{"compound": "Ca3PdSi3", "space_group": "Cmcm", "method": "r²SCAN", "Bader partial charge averaged over Ca sites [e]": 1.35, "Bader partial charge averaged over Pd sites [e]": -1.01, "Bader partial charge averaged over Si sites [e]": -1.01}
{"compound": "AsBaOZn", "space_group": "P-3m1", "method": "r²SCAN", "Bader partial charge averaged over Ba sites [e]": 1.45, "Bader partial charge averaged over Zn sites [e]": 0.63, "Bader partial charge averaged over As sites [e]": -0.69, "Bader partial charge averaged over O sites [e]": -1.40}